Calculated properties

Formula, Space group, Method, CBM effective mass [m₀]
Cs2SnIBrCl2, I4mm, r2SCAN+rVV10, 0.36
C20H19Br, Pc, r2SCAN+rVV10, 3.30
Rb4MgH6, P4/mnc, DFT (r2SCAN), 0.53
Y2GaSbO7, Imma, DFT (r2SCAN), 0.40